Computed values

B2 VRu(110) in Pm-3m, #221, 10.5 Å slab by hybrid DFT (HSE06) (remark: doubtful: it includes the strain energy of another functional's geometry) => surface energy σ 2.4 J/m²
NaGeP(11-20) in P6$_{3}$mc, #186, 10.9 Å slab by BEEF-vdW (remark: doubtful: it includes the strain energy of another functional's geometry) => surface energy σ 0.7 J/m²
La$_{2}$CoPtGe$_{4}$(010) in Amm2, #38, 8.6 Å slab by DFT (r2SCAN) => surface energy σ 1.3 J/m²
Hf3Si2 in P4/mbm, (101) surface, 6.4 Å film by DFT (r2SCAN) => surface energy σ 2.5 J/m²